Computed values

crystal & symmetry & theory & aggregate shear-wave velocity V_S [km/s] & Debye temperature from elastic wave velocities [K] \\
\hline
Ba₂Al₃GaSe₈ & Pm & PET-OMat-S (machine-learned potential) & 1.860 & 197.8 \\
manganese germanium nitride & P6₃/mmc & r2SCAN meta-GGA & 4.494 & 673.1 \\